Compound; Theory; Remark; Result
cubic Mg₂Si(110)/monoclinic ZrS₃(001); r²SCAN+rVV10; -; "work of separation per unit area 0.91 J m-2; shortest nearest-neighbour distance across the interface 2.33 angstrom; interface dipole potential -1.34 eV"
InAs/In₀.₇₅Al₀.₁₂₅Ga₀.₁₂₅As, (001) orientation, at the in-plane lattice constant of InAs; HSE06 + spin-orbit coupling; -; "conduction-band edge of the second layer above that of the first layer 0.145 eV; valence-band edge of the first layer above that of the second layer -0.006 eV; computed bandgap of the first layer 0.300 eV; computed bandgap of the second layer 0.439 eV"
ZrZn₂/ZnTe(001) stack; r²SCAN with HSE06 band edges; this method failed its lab check; "n-SBH 1.03 eV; p-SBH 0.93 eV"
trigonal HfS₂(0001) contacted by cubic Al(111); r²SCAN+rVV10 with HSE06 band edges; this method failed a lab check: a barrier's change between two metals on one substrate; "n-SBH 0.24 eV; p-SBH 1.60 eV"